DFT results

Calculations on Bi substituting for Ge in GeSiC2 (P-6m2) (1 in 9) with r2SCAN+D3(BJ) (remark: doubtful) yield a substitution energy of 3.54 eV.
Calculations on a neutral P interstitial in TaNb3P4 (P1) (24-atom cell) with DFT (PBEsol) yield a largest shift of a host atom of 0.308 Å.
With DFT (PBEsol), we obtain for GaAlPSb (No. 156) an elastic constant C44 of 27.42 GPa, a Poisson's ratio (Hill average) of 0.278, a Vickers hardness (empirical estimate) of 4.899 GPa, a longitudinal speed of sound in a polycrystal of 5.000 km/s, a transverse speed of sound in a polycrystal of 2.771 km/s and an elastic Debye temperature of 316.4 K.
Calculations on Mg₂SeS (No. 8) with DFT (PBEsol) yield an energy of formation of -1.32 eV/atom.
Calculations on Sb substituting for Zr in ZrTiS3Se (P3m1) (1 in 4) with r2SCAN+D3(BJ) yield a theoretical gap between filled and empty levels of 0.000 eV.
Calculations on Ag substituting for Pd in Pd2Al3 (C2/m) (under -1.5% of biaxial strain in the (11-20) plane, 1 in 12) with DFT (PBEsol) yield a substitution energy of 1.73 eV.
With PET-MAD-S 1.6+D3(BJ) (machine-learned potential), we obtain for a Si_Ga center (next to 1 As and 3 Sb) in Ga₂Al₃As₄Sb (No. 8) (substituted fraction x = 1/6) a substitution energy of 0.67 eV.
Calculations on B₂NP (11-20) (No. 160) (film 7.2 angstroms in thickness) with DFT (PBE) yield an electron affinity of 4.83 eV.